Calculated properties

## hydroxylated α-cristobalite SiO$_2$(101) (single silanols, 4.9 OH/nm²), band of the bend of OH bonded to Si (mixed with the motion of the slab's own bonds; Si-O stretch of OH bonded to Si; 2 modes per cell) at the reacting site before the step O-HfCl3* + H2O2 → O-HfCl2(OOH)* + HCl (earlier: HfCl4 binds at O-H and loses Cl as HCl), A$_{cell}$ = 1.6 nm²
GGA-PBEsol results
remark: such values missed their lab check in r2SCAN+rVV10; less sure, as it couples to atoms that were held
intensity-weighted band centre (harmonic): 848 cm^-1

## β-Si$_3$N$_4$(0001) (NH$_2$: 6.0 nm⁻², NH: 6.0 nm⁻²), band of the wag of NH2 bonded to Hf and Si (mixed with the twist of NH2 bonded to Hf and Si; the higher in wavenumber of 2 such; one mode per cell) at the reacting site after the step N-HfCl2(NH2)* + NH3 → N-HfCl(NH2)2* + HCl (earlier: HfCl4 binds at N-H and loses Cl as HCl, then NH3 replaces the grafted group's Cl with NH2, releasing HCl), A$_{cell}$ = 1.5 nm²
r2SCAN+rVV10 results
remark: such values missed their lab check in r2SCAN+rVV10; the product may have lower forms
ω$_{harm}$: 975 cm^-1

## amorphous InGaZnO4 with 6.9 OH per nm², band of the symmetric C-H stretch of CH3 bonded to N (2 modes per cell) at the reacting site before the step O-H* + O-SiMe2(NMe2)* → (O)2SiMe2* + HNMe2 (earlier: SiMe2(NMe2)2 binds at O-H and loses NMe2 as HNMe2), 1.2 nm² cell
GGA-PBEsol results
remark: such values missed their lab check in r2SCAN+rVV10; one small patch, and a learned potential made the glass
intensity-weighted band centre (harmonic): 2901 cm^-1

## bare Ru(0001), loss peak (mostly the C-H stretch of CH3 bonded to N; the 2nd highest in wavenumber of 3 such) in the infrared difference spectrum (after less before, reacting groups only, field normal to the surface, 20 cm-1 line width) of the step NMe2* → NMe* + CH3* (earlier: NMe2 is adsorbed alone), 1.0 nm² cell
r2SCAN+rVV10 results
remark: such values missed their lab check in r2SCAN+rVV10; the product may have lower forms
ω$_{harm}$: 2808 cm^-1

## Mo(110) (clean), band of the up-and-down vibration of H bonded to three Mo (mixed with the in-plane vibration of H bonded to three Mo; one mode per cell) at the reacting site before the step SiH3* → SiH2* + H* (earlier: SiH4 dissociates at its bond to H), A$_{cell}$ = 1.1 nm²
rev-vdW-DF2 results
remark: such values missed their lab check in r2SCAN+rVV10
ω$_{harm}$: 1209 cm^-1

## otherwise H-terminated Si(110), band of the bend of GeH bonded to Ge and two Si (2 modes per cell) at the reacting site before the step CH3* + H* → CH4(g) (at two bonded surface atoms (Ge-CH3 and Ge-H)), A$_{cell}$ = 1.3 nm²
rev-vdW-DF2 results
intensity-weighted band centre (harmonic): 554 cm^-1

## m-zirconium dioxide, Ca–Si complex (Ca$_\text{Zr}$–Si$_\text{Zr}$), charge -2, C1 symmetry, local vibrational mode: the 3rd highest of 3
r²SCAN results
remark: its lab check passed, but had no case like this; may lie within the host's longitudinal optical band
harmonic vibrational wavenumber: 823 cm^-1
wavenumber ν̃ in the harmonic approximation (Si-30 replacing Si-28 on the defect's Si site): 816 cm^-1

## wurtzite aluminum nitride (P6$_3$mc), B–vacancy complex (B$_\text{Al}$–V$_\text{Al}$), charge -3, C1 symmetry, local vibrational mode: the only one, mainly a stretch of N-B
PBEsol at r2SCAN's lattice results
remark: the structure may be metastable in r2SCAN
harmonic vibrational wavenumber: 964 cm^-1